Computed values

B2 rubidium chloride, +1% equibiaxial strain in (110), other strain components zero by PBEsol (remark: doubtful) -> hole mass (harmonic mean over directions) 1.415 m_e
ordered W0.5Mo0.5S2 (space group Cm), -2.4% biaxial strain parallel to (100) by GFN1-xTB (tight binding) -> hole mass (harmonic mean over directions) 0.839 m_e, energy relative to the unstrained cell 13.91 meV/atom, mean in-plane stress, positive in tension -5.638 GPa
InYAlN3 (space group P2_1) by PBE -> hole mass (harmonic mean over directions) 1.843 m_e
Hg2ZnTe3 (space group C2), uniaxial ε_[100] = +1%, ε⊥ = 0 by r2SCAN+SOC -> hole mass (harmonic mean over directions) 0.511 m_e
B1 zinc(II) oxide by r2SCAN+rVV10 (remark: doubtful) -> hole mass (harmonic mean over directions) 0.778 m_e; vs observed: ZnO (wurtzite, P63mc): hole mass = 0.59 m_e (single value)
omeiite (OsAs2) (space group Pnnm), +0.5% biaxial strain parallel to (010) by PBEsol -> hole mass (harmonic mean over directions) 1.136 m_e, energy relative to the unstrained cell 1.045 meV/atom, mean in-plane stress, positive in tension 1.995 GPa
MgZn2O3 (space group P3m1) by mBJ -> hole mass (harmonic mean over directions) 1.368 m_e
GaBN2 (space group P3m1) by LDA -> hole mass (harmonic mean over directions) 0.719 m_e
YSc2InN4 (space group R-3m), +2% biaxial strain in the (10-10) plane, other dimensions held by PBEsol -> hole mass (harmonic mean over directions) 0.415 m_e, energy relative to the unstrained cell 13.27 meV/atom, mean in-plane stress, positive in tension 8.485 GPa
TaNbO5 (space group Pmn2_1), +1.5% biaxial strain parallel to (001) by LDA -> hole mass (harmonic mean over directions) 2.155 m_e, energy relative to the unstrained cell 5.766 meV/atom, mean in-plane stress, positive in tension 4.619 GPa
ScPdSb (space group F-43m), cell parameters taken from ScNiSb by revPBE -> hole mass (harmonic mean over directions) 0.341 m_e
InGaScAlO6 (space group R3), +0.5% uniaxial strain along [0001] by PBEsol (remark: doubtful) -> hole mass (harmonic mean over directions) 2.646 m_e